First-principles data

According to r2SCAN+rVV10, the (1 0 $\bar{2}$) face of C$_{6}$H$_{6}$O$_{4}$ (P2$_{1}$/m) (top layer a half layer of H, then H (out of CH), C (out of C$_{2}$O), O (out of H$_{2}$O), O (out of C$_{2}$H$_{2}$O), C$_{2}$H$_{2}$ (out of C$_{2}$H$_{2}$O), 2 H (out of H$_{2}$O), CO (out of C$_{2}$O), C (out of CH), CO, a half layer of H and CO) has a calculated gap at face of 4.33 eV.
According to r2SCAN with HSE06 band edges, In on the Cd site (In$_{Cd}$) in wurtz-stannite Ag$_{2}$CdGeS$_{4}$ has a unpaired electrons (charge +1) of 0.00, a unpaired electrons (charge 0) of 1 and a unpaired electrons (charge -1) of 0.00.
According to PBE0, Sr on Zr's site next to Sr on Zr's site in monoclinic ZrO2 (P21/c) (remark: the host may rearrange around Sr_Zr–Sr_Zr(0); the host may rearrange around Sr_Zr–Sr_Zr(-2)) has a transition level above valence band (0/-2) of 1.84 eV.
According to DFT (r2SCAN), the (10$\bar{1}$1) face of Cu$_{6}$Ge (R$\bar{3}$m) (top layer Cu, then Cu, Cu and Ge) has a work function of 4.34 eV.